DFT results

We ran HSE06+D3 on WN16S15F48 (Cm) and found that its net moment is 0.00 μB/atom.

When Co2Ir (P-3m1) is calculated with r2SCAN, the net moment is 0.00 μB/atom.

When Ba2YGaTe5 (Cmc21) is calculated with r2SCAN+rVV10, the net moment is 0.00 μB/atom.

When Pr2Sn3Bi (Cmmm) is calculated with r2SCAN (remark: 4f moments left out), the net moment is 0.00 μB/atom.